Simulation summary

According to SCAN+rVV10, the (100) surface of BeCu2Br4 [I-42m] (5.6 Å film) (remark: doubtful: it includes the strain energy of another functional's geometry) has a surface energy γ of 0.22 J/m². According to r²SCAN+SOC, a V$_{\mathrm{W}}^{0}$ center (4-fold site) in W$_{3}$B$_{2}$ [P4/mbm] (in the tungsten-rich limit, using a cell of 30 atoms) has a formation energy E$_{f}$ of 0.88 eV. According to vdW-DF3-opt2, a neutral Zr-on-Hf antisite (next to 5 Hf, 4 Pd and 4 Zr) in Hf3ZrPd2 [P4mm] (24-atom cell) has a DOS near E$_{F}$ (about ±0.4 eV) of 0.671 states/eV per atom. At the PBEsol level, a (100)-oriented surface of Au$_{2}$K$_{2}$Cs [Cmc2$_{1}$] (10.3 Å thick) shows a surface energy γ of 0.21 J/m². At the GW (G0W0 from r²SCAN) level, O substituting for F (site 1 of 2) in Li2TiF6 [P42/mnm] (8.33% O) shows a calculated widest band gap in the vicinity of the Fermi level of 4.675 eV and a calculated E$_{LUMO}$ − E$_{HOMO}$ of 4.675 eV. At the LDA level, a (110)-oriented surface of ordered GeS$_{0.5}$Te$_{0.5}$ [P2$_{1}$/m] (6.6 Å thick) shows a calculated electronic band gap of 1.12 eV. At the LDA level, a V$_{\mathrm{N}}^{0}$ center (site 1 of 8) in ordered Sc$_{0.125}$Ga$_{0.625}$Al$_{0.25}$N [Cm] (32-atom simulation cell) (remark: doubtful: the moment doesn't fit the electron count, so bands are partly filled on this k-mesh) shows a cell spin magnetic moment of 0.835 μ_B and a largest on-site spin moment of 0.248 μ_B. According to HSE06, a V$_{\mathrm{Ba}}^{0}$ center (site 2 of 3) in LaBa$_{5}$O$_{6}$ [C2/m] (36-atom simulation cell) has a DOS near E$_{F}$ (about ±0.4 eV) of 0.114 states/eV per atom. According to PBE0, GaIr$_{2}$Nb$_{2}$Sb [I$\bar{4}$2d] has a Voigt–Reuss–Hill shear modulus of 86.50 GPa, a Hill-averaged Young's modulus of 226.9 GPa, a single-crystal elastic constant C11 of 300.0 GPa, a single-crystal elastic constant C12 of 152.5 GPa, a single-crystal elastic constant C13 of 151.9 GPa and a single-crystal elastic constant C33 of 295.7 GPa. According to HSE06, a (101)-oriented surface of RuV$_{8}$ [I4/mmm] (8.4 Å thick) has a workfunction of 3.85 eV. At the r²SCAN level, a V$_{\mathrm{In}}^{0}$ center in In$_{2}$Cu$_{2}$PdPtZr$_{2}$ [P$\bar{4}$m2] (32-atom simulation cell) shows a DOS near E$_{F}$ (about ±0.4 eV) of 0.500 states/eV per atom. According to AM05, MoPt2-type Pt$_{2}$W has a DOS near E$_{F}$ (about ±0.4 eV) of 0.509 states/eV per atom. At the PET-OMAD-S (machine-learned potential) level, GaIr$_{4}$Sc$_{5}$ [P4/mmm] (remark: doubtful: the cell is unstable against strain in DFT) shows a bulk modulus B of 137 GPa. According to r²SCAN, a (110)-oriented surface of GaSc$_{3}$O [Cmcm] (9.5 Å thick) has a workfunction of 3.10 eV. According to PBEsol, a Pd$_{\mathrm{Pt}}$ center (next to 12 Pt) in SnPt$_{7}$ [Fm$\bar{3}$m] (1-in-28 replacement) has a substitution energy E$_{sub}$ of -0.08 eV. According to HISS, a (101)-oriented surface of Ti$_{2}$Ge [I4/mcm] (7.8 Å thick) has a DOS near E$_{F}$ (about ±0.2 eV) of 0.400 states/eV per atom. At the HSE06 level, V$_{5}$Nb [P2/m] shows a calculated electronic band gap of 0.00 eV. According to r²SCAN, a (10$\bar{1}$0)-oriented surface of CeBr$_{3}$ [P6$_{3}$/m] (13.8 Å thick) has an ionization potential of 5.43 eV. At the r²SCAN+rVV10 level, Al$_{3}$Cu$_{2}$Ni [P4/mmm] shows a volume per atom of 12.4 Å3/atom. According to r²SCAN, ordered YAgTe$_{0.5}$S$_{1.5}$ [Cm] has a crystal density of 5.408 g/cm^3, an average nearest-neighbor distance ⟨d$_{NN}$⟩ of 2.686 Å, a cell length a of 9.856 Å, a lattice parameter b of 9.152 Å, a cell length c of 4.205 Å and a lattice angle β of the conventional cell of 91.94 degrees. At the MACE-MPA-0 (machine-learned potential) level, a V$_{\mathrm{Ca}}^{0}$ center in Sn$_{4}$PtRh$_{3}$Ca$_{2}$ [P$\bar{4}$m2] (30-atom cell, μ$_{i}$ = μ$_{i}$(pure element)) (remark: doubtful: it relaxed to a cell whose proportions differ from the given one's by over 8%) shows a formation energy E$_{f}$ of 2.95 eV. According to r²SCAN, HfNiP [P63/mmc] has a cell length a of 3.699 Å, a cell length c of 7.216 Å, a crystal density of 10.41 g/cm^3, an average nearest-neighbor distance ⟨d$_{NN}$⟩ of 2.356 Å and a minimum distance between any two atoms of 2.136 Å. According to PBEsol, TaV3O10 [P1] has a formation energy from the elements of -2.38 eV atom⁻¹. At the r²SCAN level, a S$_{\mathrm{I}}$ center (site 3 of 6) in ReI$_{3}$ [P2$_{1}$/m] (1-in-18 replacement) (remark: doubtful: it includes the strain energy of another functional's geometry) shows a substitution energy E$_{sub}$ of 0.70 eV. According to r²SCAN+rVV10, a (100)-oriented surface of OsCeSi$_{3}$ [I4mm] (8.3 Å thick) has a DOS near E$_{F}$ (about ±0.2 eV) of 0.922 states/eV per atom. According to HISS, Cl substituting for I (4-fold site) in EuI2 [P21/c] (1 in 16) has a calculated widest band gap in the vicinity of the Fermi level of 3.971 eV, a calculated E$_{LUMO}$ − E$_{HOMO}$ of 3.971 eV, a cell spin magnetic moment of 56 μ_B and a largest on-site spin moment of 6.981 μ_B. According to r²SCAN+D3(BJ), a Hg$_{\mathrm{Rb}}^{0}$ center in Hg$_{2}$PdRb$_{2}$Cl$_{8}$ [C2/m] (26-atom simulation cell) has a cell spin magnetic moment of 1 μ_B and a largest on-site spin moment of 0.467 μ_B. According to r²SCAN, a (110)-oriented surface of PtCoFe$_{2}$B$_{2}$ [Fmm2] (7.4 Å thick) has a workfunction of 4.49 eV. According to PBEsol, GaPtBa [P2$_{1}$3] has a bulk modulus B of 58 GPa. According to HSE06, a (11$\bar{2}$0)-oriented surface of ordered Cd$_{0.6}$Zn$_{0.4}$S$_{0.4}$Te$_{0.6}$ [R3m] (6.4 Å thick) has an average nearest-neighbor distance ⟨d$_{NN}$⟩ of 2.535 Å, a geometric slab thickness excluding atomic radii of 5.133 Å and a minimum distance between any two atoms of 2.272 Å. According to r²SCAN, a V$_{\mathrm{O}}^{0}$ center in Bi$_{4}$Ba$_{3}$O$_{12}$ [Im$\bar{3}$] (38-atom simulation cell) has a DOS near E$_{F}$ (about ±0.4 eV) of 0.080 states/eV per atom. According to r²SCAN, Ta2Au [Fmmm] has a cell length a of 3.660 Å, a lattice parameter b of 4.292 Å and a cell length c of 13.41 Å.